rev-vdW-DF2 run on unpassivated θ-TaN(0001), Ta-terminated, ordered monolayer of the phosphonic acid C6H7O3P (R-PO(OH)2 → RPO3H* + ½ H2, R = phenyl), coverage 3.84 molecules nm⁻², 2 per surface cell (remark: this kind of calculation missed its lab check; such tilts were far too large; not every molecule is bonded to the surface; a ring has leant over, and binds through its carbons; a proton has passed between the heads, so the equation gives their average form) finished: mean θ_tilt (tail axis to surface normal) = 71 degrees
rev-vdW-DF2 run on bare rutile TiO2(110), ordered monolayer of the carboxylic acid C9H18O2 (R-COOH → RCOO* + H*, R = octyl, H* on a surface anion), coverage 3.49 molecules nm⁻², 2 per surface cell (remark: this kind of calculation missed its lab check; sensitive to the slab's thickness; such tilts were far too large) finished: mean θ_tilt (tail axis to surface normal) = 51.5 degrees
rev-vdW-DF2 run on pristine GaN(10-10), ordered monolayer of the amine C8H19N (R-NH2 → RNH2*, R = octyl), coverage 4.06 molecules nm⁻², 2 per surface cell (remark: this kind of calculation missed its lab check; such tilts were far too large; protons moved, so the layer isn't quite the equation's product) finished: mean θ_tilt (tail axis to surface normal) = 46 degrees
rev-vdW-DF2 run on bare AlN(10-10), ordered monolayer of the carboxylic acid C7H6O2 (R-COOH → RCOO* + H*, R = phenyl, H* on a surface anion), 4.32 molecules per nm², 2 per cell (remark: this kind of calculation missed its lab check; such tilts were far too large) finished: mean θ_tilt (tail axis to surface normal) = 25 degrees
rev-vdW-DF2 run on pristine TiN(100), ordered monolayer of the carboxylic acid C12H22O2 (R-COOH → RCOO* + ½ H2, R = undec-10-enyl), coverage 4.48 molecules nm⁻², 2 per surface cell (remark: this kind of calculation missed its lab check; such tilts were far too large) finished: mean θ_tilt (tail axis to surface normal) = 37.5 degrees
rev-vdW-DF2 run on pristine NiAl(110), ordered monolayer of the carboxylic acid C7HF5O2 (R-COOH → RCOO* + ½ H2, R = pentafluorophenyl), coverage 4.33 molecules nm⁻², 2 per surface cell (remark: this kind of calculation missed its lab check; such tilts were far too large) finished: mean θ_tilt (tail axis to surface normal) = 9.5 degrees
rev-vdW-DF2 run on bare Ir(111), ordered monolayer of the alkyne C8H6 (R-C≡CH → RCC* + ½ H2, R = phenyl), 5.24 molecules per nm², 2 per cell (remark: this kind of calculation missed its lab check; such tilts were far too large) finished: mean θ_tilt (tail axis to surface normal) = 15 degrees
rev-vdW-DF2 run on bare rutile GeO2(110), ordered monolayer of the amine C6H7N (R-NH2 → RNH2*, R = phenyl), 3.74 molecules per nm², 2 per cell (remark: this kind of calculation missed its lab check; sensitive to the slab's thickness; such tilts were far too large; not every molecule is bonded to the surface) finished: mean θ_tilt (tail axis to surface normal) = 40 degrees